Computed values

Calculations on AlIn₃Sb₃As [Pm, No. 6] (uniaxial strain ∥ [010]: +3.6%) with MACE-MPA-0 (machine-learned potential) yield an elastic strain energy of 6.376 meV/atom and a uniaxial tensile stress (negative in compression) of 1.717 GPa.

Calculations on columbite titanium dioxide ((100) biaxial strain, ε_∥ = +1.5%, ε_⊥ = 0) with MACE-MPA-0 (machine-learned potential) yield an elastic strain energy of 5.940 meV/atom and a direction-averaged in-plane stress σ_ip (positive for tension) of 5.803 GPa.

With PET-OMat-S+D3(BJ) (machine-learned potential), we obtain for Hg2ZnTe3 [C2] (+1% uniaxial strain along [100]) an elastic strain energy of 0.393 meV/atom and a uniaxial tensile stress (negative in compression) of 0.442 GPa.

Calculations on Y2VPO8 [I-4m2] (-2% biaxial strain in the (001) plane) with r2SCAN yield an elastic strain energy of 8.952 meV/atom and a direction-averaged in-plane stress σ_ip (positive for tension) of -5.633 GPa.

Calculations on tetragonal tin monoxide ((001) biaxial strain, ε_∥ = +3%, ε_⊥ = 0) with r2SCAN+rVV10 (remark: doubtful: it includes the strain energy of another functional's geometry) yield an elastic strain energy of 38.03 meV/atom.

With EAM (force field), we obtain for dhcp aluminum (applied [11̄00]–[112̄0] shear of +0.75%) an elastic strain energy of 0.104 meV/atom and a tangential stress of 0.264 GPa.

With LDA, we obtain for wurtzite CdSe [P63mc] (+3% uniaxial strain along [11-20]) an elastic strain energy of 3.161 meV/atom and a uniaxial tensile stress (negative in compression) of 1.301 GPa.

With CHGNet 0.3.0+D3(BJ) (machine-learned potential), we obtain for ε-indium monoselenide ((0001) biaxial strain, ε_∥ = +2%, ε_⊥ = 0) an elastic strain energy of 4.249 meV/atom and a direction-averaged in-plane stress σ_ip (positive for tension) of 0.943 GPa.

Calculations on Cu₄Ni [R3̄m, No. 166] (uniaxial strain ∥ [0001]: -2.4%) with MEAM (force field) yield an elastic strain energy of 4.844 meV/atom and a uniaxial tensile stress (negative in compression) of -5.534 GPa.

With PET-OMat-S (machine-learned potential), we obtain for WHfO₅ [Pmn2₁, No. 31] (ε_biax = +1% in the (010) plane) (remark: doubtful) an elastic strain energy of 2.983 meV/atom and a direction-averaged in-plane stress σ_ip (positive for tension) of 3.426 GPa.

With Stillinger-Weber (force field), we obtain for CdZn2S3 [P3m1] (-3.6% uniaxial strain along [1-100], other dimensions held) an elastic strain energy of 10.88 meV/atom and a uniaxial tensile stress (negative in compression) of -4.388 GPa.

With PBEsol, we obtain for GeSi₂O₆ [C222, No. 21] ((100) biaxial strain, ε_∥ = +3.6%, ε_⊥ = 0) an elastic strain energy of 28.47 meV/atom and a direction-averaged in-plane stress σ_ip (positive for tension) of 8.590 GPa.